calcium beryllium silicide CaBeSi [P-6m2] by linear response in PBEsol → EPC constant λ 0.38
Cr3Ge [Pm-3n] by linear response in PBEsol → EPC constant λ 0.41